| formula | space group | system | method | remark | result |
|---|---|---|---|---|---|
| Na2AgAsO4 | I-4 | - | r2SCAN+D3(BJ) | - | ε(0) 26 |
| rhombohedral ordered BaS0.5Te0.5 | R-3m, #166 | - | PET-MAD-S 1.6 (machine-learned potential) | - | orientation-averaged phonon thermal conductivity at 300 K 2.999 W/mK; lattice thermal conductivity perpendicular to the c axis at 300 K 2.701 W/mK; κL along the c axis at 300 K 3.595 W/mK; average κL at 300 K (isotopically pure) 3.027 W/mK |
| cubic NaAg3SnSe4 | P-43m, #215 | - | MS1 | - | mean atomic volume 30 A^3/atom |
| cubic nickel monogermanide | P213, #198 | - | HSE12s | without LO-TO splitting | highest-frequency Γ mode without LO–TO splitting 256 1/cm |
| tetragonal Cs2SrMgI2Br4 | I4/mmm, #139 | - | DD-r2SCANH | - | computed band gap 6.4 eV |
| orthorhombic Zn2InNO2 | Cmc21, #36 | - | DFT-r2SCAN | - | ρ 6.188 g/cm³; nearest-neighbor distance averaged over all atoms 2.000 Å; unit-cell parameter a 10.12 Å; b 5.765 Å; lattice parameter c 5.367 Å; ⟨d⟩ from the In site to its 4 NNs 2.122 Å |
| rhombohedral Sc2CaSnO6 | R3, #146 | - | WC | doubtful: it includes the strain energy of another functional's geometry | E_form -3.0 eV/atom |
| SrPtZn2 | R-3m | on the lattice of SrPtAl2 | HISS | - | DOS near EF (about ±0.2 eV) 0.383 states/eV per atom; mean Fermi speed 7.343 10⁵ m/s |
| orthorhombic HfScCoNi | Amm2, #38 | - | r2SCAN+rVV10 | - | DOS near EF (about ±0.2 eV) 0.740 states/eV per atom; mean Fermi speed 3.175 10⁵ m/s |
| double perovskite LiLa2NbO6 | - | biaxial ε∥ = +1%, (001) plane | DFT-PBEsol | - | ε(0) 36 |
| cubic caesium platinide | Fm-3m, #225 | - | PET-MAD-S 1.6+D3(BJ) (machine-learned potential) | - | mean atomic volume 43 A^3/atom |
| tetragonal NiAu2In | P4/mmm, #123 | fixed PdAu2In cell | PBEsol+DMFT | - | largest long-lived d-shell local moment in the paramagnetic state 0.177 μ_B; instantaneous d-shell moment (maximum over sites) 0.986 μ_B; quasiparticle mass renormalization 1.596 |
| BaSr2SnO | P4/mmm | - | DFT-HSE06 | - | computed band gap 0.0 eV |
| monoclinic MnPdNi10 | C2/m, #12 | - | DFT-PBEsol | - | mean atomic volume 11 A^3/atom |
| tetragonal WRu2Ni | I4/mmm, #139 | - | DFT-HSE06 | without LO-TO splitting | highest-frequency Γ mode without LO–TO splitting 232 1/cm |
| tetragonal NbPtAl2 | P4/mmm, #123 | - | PBEsol+DMFT | - | largest long-lived d-shell local moment in the paramagnetic state 0.110 μ_B; instantaneous d-shell moment (maximum over sites) 1.712 μ_B; quasiparticle mass renormalization 1.082 |
| orthorhombic Cs4Cu3Ag | Pmm2, #25 | - | DFT-r2SCAN | - | maximum first-shell Cs–neighbour separation r_max 4.015 Å |
| rhombohedral CuSn2 | R-3m, #166 | fixed AuSn2 cell | rMS-RPBEl | - | computed band gap 0.0 eV |
| Cu3Sn | P63/mmc | - | OFR2 | doubtful | DOS near EF (about ±0.2 eV) 0.290 states/eV per atom |
| trigonal NaBaLaBr6 | P3, #143 | - | GW (G0W0 from r2SCAN) | - | computed band gap 6.4 eV |
| cubic NaYOsH6 | F-43m, #216 | - | PBEsol+D3(BJ) | - | ν_VRH 0.234; longitudinal wave speed cL in a polycrystal 4.848 km/s; polycrystalline transverse sound velocity 2.858 km/s; Debye temperature from elastic constants 452.1 K |
| tetragonal ordered AlP0.4As0.6 | I-4m2, #119 | - | MGGAC | - | hole eff. mass (directional harmonic avg.) 0.372 m₀ |
| triclinic ordered Al0.5In0.5GaS2Se | P1, #1 | - | DFT-PBEsol | doubtful: it relaxed to a cell whose proportions differ from the given one's by over 8% | longitudinal wave speed cL in a polycrystal 3.682 km/s; polycrystalline transverse sound velocity 2.097 km/s; Debye temperature from elastic constants 243.0 K |
| trigonal ordered SnMoS0.5Se3.5 | P3m1, #156 | - | rVV10 | - | mean atomic volume 23 A^3/atom |